- calcium magnesium arsenide CaMg5As4 [No. 164]: PBEsol formation energy per atom -0.8 eV per atom
- tantalum niobium boride TaNb5B8 [No. 5]: r2SCAN formation energy per atom -0.8 eV per atom
- La7BiSb2N2 [No. 139]: PBEsol formation energy per atom -1.1 eV per atom
- Co5Ga6 [Immm]: OFR2 (remark: doubtful: it includes the strain energy of another functional's geometry) formation energy per atom -0.3 eV per atom
- Ga2BP3 [No. 156]: PBEsol formation energy per atom -0.2 eV per atom
- RuAsSe [No. 4]: HSE06 (remark: doubtful: it includes the strain energy of another functional's geometry) formation energy per atom -0.6 eV per atom
- Hf2SnSSe5 [No. 8]: SevenNet-0+D3(BJ) (machine-learned potential) formation energy per atom -1.1 eV per atom
- BaTiO3 [C2221]: AM05 (remark: doubtful: it includes the strain energy of another functional's geometry) formation energy per atom -3.1 eV per atom [experimental value: BaTiO3 (P4mm): formation enthalpy = -1659.8 kJ/mol (298 K)]
- copper indium gallium selenide Cu2InGaSe4 [No. 82]: HSE06 formation energy per atom -0.5 eV per atom
- HfTaS2Se2 [P2/m], sheet, 1 layer: rev-vdW-DF2 formation energy per atom -1.2 eV per atom
- Pt3TeSe5 [No. 146], 2D sheet, 1 ML: r²SCAN+D3(BJ) formation energy per atom -0.3 eV per atom
- calcium antimonide CaSb [No. 194]: HSE06 formation energy per atom -1.0 eV per atom
- ZrNiBi intermetallic [No. 63]: OFR2 (remark: doubtful: it includes the strain energy of another functional's geometry) formation energy per atom -0.4 eV per atom
- Zr3Te2Se [No. 63]: r2SCAN formation energy per atom -1.1 eV per atom
- cesium potassium sodium arsenide Cs4KNaAs2 [No. 187]: LDA (remark: doubtful: it includes the strain energy of another functional's geometry) formation energy per atom -0.5 eV per atom
- Ga6NP3As2 [No. 6]: r2SCAN formation energy per atom -0.4 eV per atom
- MgZnSn2P4O16 [No. 12]: r2SCAN formation energy per atom -2.3 eV per atom
- NbVW2Si2C6 [No. 8]: PBEsol formation energy per atom 0.2 eV per atom
- Bi2CuO4 [P4/ncc]: SevenNet-l3i5 (machine-learned potential) (remark: not the ground state) formation energy per atom -1.1 eV per atom
- Zr3Sc5Fe2Co6 intermetallic [No. 5]: r2SCAN formation energy per atom -0.3 eV per atom
- TiSn4S5Se5 [No. 8]: LDA formation energy per atom -0.6 eV per atom
- Ag2FeSnS4 [Pmn21]: PET-OMat-S (machine-learned potential) (remark: not the ground state) formation energy per atom -0.3 eV per atom [experimental value: Ag2FeSnS4 (phase not stated): formation enthalpy = -322.1 kJ/mol (298 K, EMF)]
- barium yttrium hafnium oxide Ba3YHf2O9 [No. 164]: PBEsol formation energy per atom -3.2 eV per atom
- palladium bismuth phosphide Pd8BiP3 [No. 8]: PET-MAD-S 1.6 (machine-learned potential) formation energy per atom -0.4 eV per atom
- In2Sn intermetallic [No. 12]: PBEsol formation energy per atom 0.0 eV per atom
- Ti2RhPtGa2 intermetallic [No. 187]: N12 formation energy per atom -0.9 eV per atom
- ZnSb2 [P43212]: HSE06 (remark: doubtful: it includes the strain energy of another functional's geometry) formation energy per atom -0.1 eV per atom
- CoNi2 intermetallic [No. 71]: MS-B86bl (remark: doubtful: it includes the strain energy of another functional's geometry) formation energy per atom 0.0 eV per atom
- barium tin bismuth oxide Ba2SnBiO6 [No. 225]: PBEsol formation energy per atom -2.1 eV per atom
- C40 VSi2 [No. 180]: OFR2 (remark: doubtful: it includes the strain energy of another functional's geometry) formation energy per atom -0.4 eV per atom [experimental value: formation enthalpy = -30 kcal/mol (298 K)]
- AgBO2 [C2/c]: PBEsol formation energy per atom -1.5 eV per atom
- SrCaAuZn intermetallic [No. 38]: PET-OMAD-S (machine-learned potential) formation energy per atom -0.5 eV per atom